compound & space group & system & theory & Bader charge of Zr (mean over 4 atoms 3.5 Å from the defect's centre) [e] & Bader charge of Zr (mean over 2 atoms 3.6 Å from the defect's centre) [e] & Bader charge of O (one atom 3.6 Å from the defect's centre) [e] & Bader charge of Zr (one atom 4.0 Å from the defect's centre) [e] & Bader charge of O (one atom 4.6 Å from the defect's centre) [e] \\
\hline
monoclinic ZrO2 & P21/c & La on Zr's site, charge -1 & r²SCAN & 2.65 & 2.66 & -1.32 & 2.64 & -1.35 \\